DFT results

[r2SCAN with semicore states] In2O3 in the amorphous phase, In atom (bonded to 5 O at 2.06 to 2.31 Å), undefected host, quenched structure no. 4 (remark: such values missed their lab check, which had only other elements; a learned potential made the glass): C_Q(¹¹⁵In) = -184 MHz
[PBE0-D3(BJ) on r2SCAN+rVV10 geometries] Si2N2O glass, one Kr atom, min.-energy site, 1 cell, d(center–nearest atom) = 2.4 Å in pristine glass, min. contact d(Kr···O) = 2.65 Å (remark: not checked against measurements; a learned potential made the glass): energy of solution from the gas phase (negative if energetically favourable) = 1.27 eV